crystal; system; theory; remark; result
4H-SiC; defect pair of O at an interstitial site and a S dopant on a C site, 4H polytype, charge +1, spin 1/2, on the quasi-cubic site of C, about C1 symmetry, nucleus: C with 4 Si at 1.87 to 1.89 Å, 2.75 Å from the atom with the most spin; PBEsol on HSE06 geometries; this charge is never the stable one; "A_iso(¹³C) 20.0 MHz; anisotropic ¹³C HFC A_aniso (A∥ = A_iso + 2A_aniso) 4.84 MHz; site spin magnetisation (Voronoi-cell integration) 0.047 electrons"
cubic diamond (C); substitutional Ag impurity, charge -1, spin 1, about C3v symmetry, nucleus: C with 3 C at 1.47 to 1.50 Å and 1 Ag at 1.90 Å, 1.9 Å from the atom with the most spin, mean of 3 alike; hybrid DFT (HSE06); -; "A_iso(¹³C) 29.0 MHz; anisotropic ¹³C HFC A_aniso (A∥ = A_iso + 2A_aniso) 22.0 MHz; site spin magnetisation (Voronoi-cell integration) 0.354 electrons; net s-electron spin within the atom's projector augmented-wave sphere 0.016 electrons; p-orbital spin population in the atom's PAW sphere 0.237 electrons"